Crystal, Symmetry, Method, Calculated electronic band gap [eV]
rhombohedral RbKAl₂Cl₈, R-3, hybrid DFT (HSE06), 6.9